Formula; Symmetry; Case; Method; Remark; Result
YCu2O4; C2/c; -; r2SCAN meta-GGA; -; "mean phonon frequency (Y) 184 cm-1; mean phonon frequency (Cu) 252 cm-1; mean phonon frequency (O) 443 cm-1"
cubic lutetium(III) oxide; -; at 600 K; r2SCAN meta-GGA; -; "frequency below which heat is carried (50%) 47 cm-1; frequency below which heat is carried (90%) 120 cm-1"
Y2TlCsS4; P-6m2; -; r2SCAN+rVV10; -; "rms displacement along one axis at 298 K (Cs) 0.119 Å; rms displacement along one axis at 298 K (Tl) 0.146 Å; rms displacement along one axis at 298 K (Y) 0.088 Å; rms displacement along one axis at 298 K (S) 0.094 Å"
MoInO4; Cmmm; at 600 K; r2SCAN+U; -; "median speed (heat carriers along the worst direction) 2.7 km/s; median lifetime (heat carriers along the worst direction) 2.5 ps"
GaSc3C; Pm-3m; electrons; HSE06+SOC; -; "Seebeck coefficient at 300 K (doping 1e+18 per cm³) -32 μV/K; Seebeck coefficient at 300 K (doping 1e+19 per cm³) -33 μV/K; Seebeck coefficient at 300 K (doping 1e+20 per cm³) -39 μV/K; Seebeck coefficient at 300 K (doping 1e+21 per cm³) -35 μV/K"
olivine MgLiAsO4; -; electrons; HSE06+SOC; -; "highest power factor over relaxation time (300 K) 2.9 ×10¹⁰ W/(m K² s); highest power factor over relaxation time (600 K) 8.1 ×10¹⁰ W/(m K² s); highest power factor over relaxation time (900 K) 15 ×10¹⁰ W/(m K² s)"
sodium bisulphate (NaHSO4); P2_1/c; -; r2SCAN meta-GGA; -; "mean on site force constant (Na) 44 N/m; mean on site force constant (H) 231 N/m; mean on site force constant (S) 1284 N/m; mean on site force constant (O) 408 N/m"
Cd2SrSb2; P-3m1; at 300 K; r2SCAN+rVV10; -; "median free path (heat carriers) 52 nm; median speed (heat carriers) 1.7 km/s; median lifetime (heat carriers) 28 ps"
AlPd5Si; P4/mmm; -; r2SCAN meta-GGA; -; phonon-limited resistivity at 300 K 12.0 μΩ cm
BaP4Te2; Pnma; -; r2SCAN and r2SCAN+rVV10; -; highest polar longitudinal frequency 486 cm-1
Th2N2Te; I4/mmm; at 300 K; r2SCAN meta-GGA; -; "frequency below which heat is carried (50%) 74 cm-1; frequency below which heat is carried (90%) 405 cm-1"
CdAg2SiSe2S2; Fmm2; electrons; r2SCAN+SOC; -; "highest power factor over relaxation time (300 K) 1.6 ×10¹⁰ W/(m K² s); highest power factor over relaxation time (600 K) 4.5 ×10¹⁰ W/(m K² s); highest power factor over relaxation time (900 K) 8.1 ×10¹⁰ W/(m K² s)"
InAl2N3; Cc; holes; r2SCAN+SOC; -; "Seebeck coefficient at 300 K (doping 1e+18 per cm³) 664 μV/K; Seebeck coefficient at 300 K (doping 1e+19 per cm³) 466 μV/K; Seebeck coefficient at 300 K (doping 1e+20 per cm³) 272 μV/K; Seebeck coefficient at 300 K (doping 1e+21 per cm³) 103 μV/K"
BiBa2SbO6; R-3; -; r2SCAN meta-GGA; -; "vibrational free energy (50 K) 47 meV/atom; vibrational free energy (100 K) 44 meV/atom; vibrational free energy (200 K) 28 meV/atom; vibrational free energy (298 K) 2 meV/atom; vibrational free energy (600 K) -114 meV/atom; vibrational free energy (1000 K) -326 meV/atom"
Mo2V2O11; R-3m; electrons; HSE06+SOC; -; highest power factor over relaxation time (with a coefficient of at least 100 microvolt per K, 300 K) 8.0 ×10¹⁰ W/(m K² s)
CuNdOTe; P4/nmm; holes; HSE06 hybrid DFT; -; "highest power factor over relaxation time (300 K) 22 ×10¹⁰ W/(m K² s); highest power factor over relaxation time (600 K) 46 ×10¹⁰ W/(m K² s); highest power factor over relaxation time (900 K) 65 ×10¹⁰ W/(m K² s)"
AlAsS3; C2/m; holes; HSE06+SOC; -; "highest power factor over relaxation time (300 K) 18 ×10¹⁰ W/(m K² s); highest power factor over relaxation time (600 K) 28 ×10¹⁰ W/(m K² s); highest power factor over relaxation time (900 K) 36 ×10¹⁰ W/(m K² s)"
RuBaTeO6; P312; -; r2SCAN meta-GGA; -; "rms displacement at 298 K (O, c) 0.099 Å; rms displacement at 298 K (O, perpendicular to c) 0.094 Å"
NbCuO3; P2_1/c; electrons; r2SCAN+SOC; The undoped crystal's own electrons and holes change the coefficient by 10 μV/K or more up to 10¹⁸ per cm³ at 600 K and up to 10¹⁹ at 900 K, and the second set's often at heavier doping and lower temperature too. Those values hang on the gap, and on giving electrons and holes the same relaxation time. r2SCAN usually makes a gap too narrow. HSE06 gives these bands a gap of 1.80 eV; "Seebeck coefficient at 900 K (doping 1e+18 per cm³) -446 μV/K; Seebeck coefficient at 900 K (doping 1e+19 per cm³) -493 μV/K; Seebeck coefficient at 900 K (doping 1e+20 per cm³) -358 μV/K; Seebeck coefficient at 900 K (doping 1e+21 per cm³) -181 μV/K"
Sr2BaO3; P-3m1; at 300 K; r2SCAN meta-GGA; -; "lattice thermal conductivity (a) 4.2 W/(m K); lattice thermal conductivity (b) 4.2 W/(m K); lattice thermal conductivity (c) 4.2 W/(m K)"
BiAl2As; I-42d; at 300 K; r2SCAN+rVV10; -; "frequency below which heat is carried in 100 nm grains (50%) 56 cm-1; frequency below which heat is carried in 100 nm grains (90%) 128 cm-1"
SnCu2BaSeS3; P1; holes; r2SCAN+SOC; The undoped crystal's own electrons and holes change the coefficient by 10 μV/K or more up to 10¹⁸ per cm³ at 900 K, and the second set's often at heavier doping and lower temperature too. Those values hang on the gap, and on giving electrons and holes the same relaxation time. r2SCAN usually makes a gap too narrow. HSE06 gives these bands a gap of 1.97 eV; "Seebeck coefficient at 900 K (doping 1e+18 per cm³) 699 μV/K; Seebeck coefficient at 900 K (doping 1e+19 per cm³) 574 μV/K; Seebeck coefficient at 900 K (doping 1e+20 per cm³) 378 μV/K; Seebeck coefficient at 900 K (doping 1e+21 per cm³) 187 μV/K"
Zn4(P2S6)3; C2/m; -; r2SCAN+rVV10; -; "highest phonon frequency 643 cm-1; highest longitudinal phonon frequency at gamma 640 cm-1; mean phonon frequency 271 cm-1; Debye temperature of the mean phonon frequency 520 K; widest phonon gap 65 cm-1; zero point energy 50.4 meV/atom"
SnHfSrBaO6; F-43m; -; r2SCAN meta-GGA; has imaginary modes; "most imaginary phonon frequency -106 cm-1; highest phonon frequency 816 cm-1"